First-principles data

Formula; Symmetry; Functional; DFT-RPBE adsorption energy Ead of molecularly adsorbed CO [eV]
Ir5Nb3(101) surface; I4/mmm; RPBE; -1.74
NiSb2Sm(101) surface; P4/nmm; RPBE; -1.23
AlFe4Ir3(001) surface; P21/m; RPBE; -1.92
Fe3Mg2Ni9P7(12-31) surface; P-6; RPBE; -1.82